Calculated properties

Compound & System & Functional & Remark & Segregation energy relative to the most stable bulk Ru site (negative = bound) [eV] \\
\hline
interstitial fluorine at an asymmetric 70° grain boundary in hexagonal close-packed ruthenium, boundary planes (10 -6 -4 1)/(8 -6 -2 -9) & position 11 in the MLIP stability order of 79 sites (most stable = 1), coverage of 0.99 solute atoms per nm² & RPBE & not checked against measurements & -1.97 \\